First-principles data

[HSE06] Cu2 La1 O4 in C2/c, monoclinic: theoretical energy gap = 2.08 eV
[rev-vdW-DF2] Br1 F4 Mo1 Nb1 O3 in P-1, triclinic: ΔE_f = -2.44 eV atom⁻¹